DFT results

PET-OMAD-S+D3(BJ) (machine-learned potential) predicts that ordered Ba0.75Ca0.25Te (space group P4/mmm) (remark: without LO-TO splitting) has a maximum zone-center phonon frequency (no LO-TO splitting) of 167 cm-1.

DFT-HSE06 predicts that rhodium silicide (Rh3Si) (space group P4/mmm) (remark: doubtful) has a stiffness matrix element C44 of 119.5 GPa, a polycrystalline Poisson's ratio ν (Hill average) of 0.296, a polycrystalline P-wave velocity of 6.049 km/s, a transverse elastic wave velocity in the polycrystal of 3.255 km/s and a Debye temperature from elastic wave velocities of 456.4 K.

DFT-PBEsol predicts that Zr6CO2 (space group P-31m) has a formation energy per atom of -1.48 eV/atom.

PET-OMat-S (machine-learned potential) predicts that Rh5Co intermetallic (space group P4/mmm) (under 3 GPa) has a cell volume per atom of 13.3 A^3/atom.

DFT (LDA) predicts that RuZnGa2 intermetallic (space group P4/mmm) has a DOS near EF (about ±0.2 eV) of 0.514 states/eV per atom and an average electron speed at the Fermi level of 4.736 10⁵ m/s.

DFT-HSE06 gives HfNbCr4 intermetallic (space group F-43m) (+3% biaxial strain in (110), no Poisson relaxation) a DOS near EF (about ±0.2 eV) of 0.416 states/eV per atom, an energy difference ΔE with respect to the unstrained lattice of 38.82 meV atom⁻¹ and an average in-plane normal stress (+ tensile, − compressive) of 13.79 GPa.

DFT (LDA) predicts that C11b Ti2Pd (uniaxial [100] strain of -0.75%) has a DOS near EF (about ±0.2 eV) of 0.615 states/eV per atom, an average electron speed at the Fermi level of 4.151 10⁵ m/s, an energy difference ΔE with respect to the unstrained lattice of 0.495 meV atom⁻¹ and a uniaxial stress (tension positive) of -1.237 GPa.

DFT-PBEsol gives copper indium germanide (Cu5InGe) (space group P4/mmm) (remark: without LO-TO splitting) a maximum zone-center phonon frequency (no LO-TO splitting) of 259 cm-1.

DFT-PBEsol gives NbWAl intermetallic (space group Cmcm) (remark: without LO-TO splitting) a maximum zone-center phonon frequency (no LO-TO splitting) of 339 cm-1.

DFT-PBEsol gives ZrVSn (space group P4/nmm) a lowest zone-centre optic mode frequency (negative when imaginary) of 79.37 cm-1.

SOGGA predicts that BaCuIn3 intermetallic (space group Pm-3m) (remark: without LO-TO splitting) has a maximum zone-center phonon frequency (no LO-TO splitting) of 224 cm-1.

WC gives KBrCl2 (space group P63/mmc) a calculated lowest direct band-gap energy E_dir of 2.304 eV.